DFT results

Formula, Symmetry, Method, Remark, Result
intermetallic TiCu₂, "Fd3̄m, cubic", SevenNet-l3i5 (machine-learned potential), -, polycrystalline shear modulus in the Voigt-Reuss-Hill approximation 50.16 GPa; Young's modulus (Voigt–Reuss–Hill average) 134.4 GPa; relative total energy (P6/mmm phase taken as zero) 57.45 meV/atom; Voigt-Reuss-Hill Poisson ratio ν_VRH 0.340; polycrystalline longitudinal elastic wave velocity v_l 5.373 km/s; v_t (polycrystal) 2.646 km/s
La₂Y₄SnSiC₂, "I4/mmm, tetragonal", DFT-r2SCAN, doubtful: the cell and its end members may not have kept one structure, ΔE_mix vs. Fm3̄m Y₆SnSiC₂ and Fm3̄m La₆SnSiC₂ 42.12 meV/atom
Ba₄SbTe₂I, "I4/mmm, tetragonal", DFT-r2SCAN, doubtful, conduction-band effective mass 0.36 mₑ
rubidium chromium selenide RbCrSe₂, "I4̄m2, tetragonal", DFT-PBEsol, without LO-TO splitting, ω_max(Γ) 266 1/cm